Within rSCAN, BaPtSi [P2_13] (remark: doubtful: it includes the strain energy of another functional's geometry) is found to have an enthalpy of formation of -1.1 eV per atom.
BaPbCu2Se2F2 [P4mm] was studied in r²SCAN, where its onset of the high-absorption region (α ≥ 10/μm) equals 1.931 eV, its reflectivity R(λ = 589 nm) equals 30.00 %, its RI at 589 nm equals 3.145, its optical constant k at λ = 589 nm equals 0.890, its RI at 193 nm equals 2.148 and its optical constant k at λ = 193 nm equals 1.600.